Simulation summary

We ran vdW-DF3-opt2 on Au₂Ni₃Sn₂ in R3̄m and found that its average volume per atom is 16 Å^3/atom.